Simulation summary

Within r2SCAN, an O atom (bonded to 3 In and 1 Ga; 3.15 Å from the defect) at interstitial H (charge +1; as a hydroxyl; nearest metals In at 2.7 Å, In at 2.7 Å, Ga at 2.9 Å, In at 3.6 Å and Ga at 4.0 Å) in reduced-density amorphous InGaZnO4 (ρ = 5.53 g cm⁻³) (remark: such values missed their lab check; a learned potential made the glass) is found to have a quadrupole coupling C_Q of ¹⁷O of 2.85 MHz and a field-gradient asymmetry η of 0.57.